{"compound": "wurtzite ZnO", "system": "silver-nitrogen pair (Ag_Zn–N_O), +3 charge state, S = 1/2, symmetry close to Cs", "method": "PBEsol on HSE06 geometries", "net spin on all the Ag atoms [electrons]": 0.00, "net spin on all the N atoms [electrons]": 0.68, "net spin on all the O atoms [electrons]": 0.29, "net spin on all the Zn atoms [electrons]": 0.03}
{"compound": "rutile GeO2", "space_group": "P42/mnm", "system": "Ag on Ge's site, charge 0, spin 1/2, about D2h symmetry", "method": "PBEsol on HSE06 geometries", "net spin on all the Ag atoms [electrons]": 0.38, "net spin on all the Ge atoms [electrons]": 0.02, "net spin on all the O atoms [electrons]": 0.60}